DFT results

[PBEsol ΔSCF on r2SCAN+rVV10 geometries] β-Si3N4(0001) with 6.0 NH2 and 6.0 NH per nm², B atom (in BCl2H5HfN3; bonded to 2 N and 2 Cl) of the adsorbed product of the step Hf-N-H* + BCl3 → Hf-N-BCl2* + HCl (earlier: HfCl4 binds at N-H and loses Cl as HCl, then NH3 replaces the grafted group's Cl with NH2, releasing HCl (three times)), coverage 0.67 per nm² (remark: its lab check passed, but had no case like this; the product may have lower forms): core-level B 1s binding energy (from the vacuum level of the adsorbate-free surface, calibrated to one measured line) = 195.03 eV
[RPBE ΔSCF on r2SCAN+rVV10 geometries] gaseous triethylborane (BEt3), B atom (bonded to 3 C), free molecule: core-level B 1s binding energy (from the vacuum level, calibrated to one measured line) = 195.56 eV, core-level B 1s binding-energy shift (relative to B bonded to 3 Cl in gaseous BCl3) = -4.42 eV
[RPBE ΔSCF on r2SCAN+rVV10 geometries] adsorbate-free Cu (111) facet, B atom (bonded to 3 Br, and to 3 Cu of the surface) of intact adsorbed BBr3, θ = 1.14 nm⁻² (remark: its lab check passed, but had no case like this; at best metastable, as a reacted form is lower): core-level B 1s binding energy (from the Fermi level, calibrated to one measured line) = 191.58 eV
[HSE06 ΔSCF on r2SCAN+rVV10 geometries] amorphous SiO2 with 4.1 OH per nm², B atom (bonded to 3 Cl, and to O of the surface) of intact adsorbed BCl3, coverage 0.69 per nm² (remark: its lab check passed, but had no case like this; one small patch, and a learned potential made the glass; the surface is metastable, as it has a lower form): core-level B 1s binding energy (from the vacuum level of the adsorbate-free surface, calibrated to one measured line) = 199.04 eV
[HSE06 ΔSCF on HSE06+D3(BJ) geometries] h-BN on monolayer WSe2, mean line of the regular B atoms inside the h-BN in a stack (remark: one small model of the interface): core-level B 1s binding energy (from the valence band maximum of monolayer WSe2, calibrated to one measured line) = 189.78 eV
[r2SCAN ΔSCF on r2SCAN+rVV10 geometries] pristine (-111) facet of m-ZrO2, B atom (in B2H6; bonded to 4 H, and to Zr of the surface) of reacted B2H6 (rearranged), θ = 0.75 nm⁻² (remark: its lab check passed, but had no case like this; other products may be lower): core-level B 1s binding energy (from the vacuum level of the adsorbate-free surface, calibrated to one measured line) = 193.39 eV
[PBEsol ΔSCF on r2SCAN+rVV10 geometries] Si(100)-p(2×2) (clean, buckled dimers), B atom (in B2H6; bonded to 4 H) of reacted B2H6 (rearranged), θ = 0.85 nm⁻² (remark: its lab check passed, but had no case like this; other products may be lower): core-level B 1s binding energy (from the vacuum level of the adsorbate-free surface, calibrated to one measured line) = 194.36 eV
[r2SCAN ΔSCF on r2SCAN+rVV10 geometries] bare MgO(100) surface, B atom (bonded to 3 Cl, and to O of the surface) of intact adsorbed BCl3, θ = 0.71 nm⁻² (remark: its lab check passed, but had no case like this; a bond of the surface opens): core-level B 1s binding energy (from the vacuum level of the adsorbate-free surface, calibrated to one measured line) = 197.39 eV
[PBEsol ΔSCF on r2SCAN+rVV10 geometries] adsorbate-free Co (0001) facet, B atom (in B2H5; bonded to 3 H and B, and to 3 Co of the surface; one of 2 alike) of reacted B2H6 (split into B2H5 (on Co) and H (on Co)), θ = 1.19 nm⁻² (remark: its lab check passed, but had no case like this; other products may be lower): core-level B 1s binding energy (from the Fermi level, calibrated to one measured line) = 188.89 eV
[HSE06 ΔSCF on r2SCAN+rVV10 geometries] bare AlN(10-10) surface, B atom (in BCl2; bonded to 2 Cl, and to N of the surface) of reacted BCl3 (split into BCl2 (on Al and N) and Cl (on Al)), θ = 1.08 nm⁻² (remark: its lab check passed, but had no case like this; other products may be lower; less sure, as electrons probably drifted into a level that the hole pulls down): core-level B 1s binding energy (from the vacuum level of the adsorbate-free surface, calibrated to one measured line) = 198.09 eV
[HSE06 ΔSCF on r2SCAN+rVV10 geometries] hydroxylated monoclinic HfO2(-111) surface (2.3 terminal OH/nm², 2.3 bridging OH/nm²), B atom (bonded to 3 F, and to O of the surface) of intact adsorbed BF3, θ = 0.76 nm⁻² (remark: its lab check passed, but had no case like this): core-level B 1s binding energy (from the vacuum level of the adsorbate-free surface, calibrated to one measured line) = 199.44 eV
[HSE06 ΔSCF on r2SCAN+rVV10 geometries] gaseous trimethoxyborane (B(OMe)3), B atom (bonded to 3 O), free molecule: core-level B 1s binding energy (from the vacuum level, calibrated to one measured line) = 197.75 eV, core-level B 1s binding-energy shift (relative to B bonded to 3 Cl in gaseous BCl3) = -2.23 eV
[r2SCAN ΔSCF on r2SCAN+rVV10 geometries] bare RuAl(110), B atom (in B2H4; bonded to 3 H and B, and to Ru of the surface) of reacted B2H6 (split into B2H4 (on Ru) and 2 × H (on Ru)), coverage 1.00 per nm² (remark: its lab check passed, but had no case like this; other products may be lower): core-level B 1s binding energy (from the Fermi level, calibrated to one measured line) = 188.17 eV
[HSE06 ΔSCF on r2SCAN+rVV10 geometries] a-Al2O3 with F coverage of 7.2 nm⁻², B atom (bonded to 3 F, and to O of the surface) of intact adsorbed BF3, θ = 0.90 nm⁻² (remark: its lab check passed, but had no case like this; one small patch, and a learned potential made the glass; the surface is metastable, as it has a lower form; a bond of the surface opens): core-level B 1s binding energy (from the vacuum level of the adsorbate-free surface, calibrated to one measured line) = 201.14 eV
[RPBE ΔSCF on r2SCAN+rVV10 geometries] bare NiSi(010), in the setting Pnma, whose b is the shortest axis, B atom (bonded to 4 H and B) of intact adsorbed B2H6, coverage 0.89 per nm² (remark: its lab check passed, but had no case like this; the thin slab distorts; the surface is metastable, as it has a lower form; at best metastable, as a reacted form is lower; a bond of the surface opens): core-level B 1s binding energy (from the Fermi level, calibrated to one measured line) = 189.39 eV